DFT results

Q: What does LAK give for NaIO2Br2 (Cmcm) (remark: doubtful)?
A: The hole mass (harmonic mean over directions) is 1.979 m_e.

Task: estimate the PBE+D3(BJ) result for molybdenum sulfide selenide (MoSeS) (P-6m2) (+1.5% biaxial strain in the (0001) plane).
Answer: hole mass (harmonic mean over directions) 0.761 m_e, energy relative to the unstrained cell 5.977 meV/atom and mean in-plane stress, positive in tension 3.556 GPa

Q: What does PBE+D3(BJ) give for In4Se3S (P3m1)?
A: The hole mass (harmonic mean over directions) is 0.137 m_e.

Task: estimate the r2SCAN+D3(BJ) result for WMo3S4Se4 (P3m1).
Answer: hole mass (harmonic mean over directions) 0.945 m_e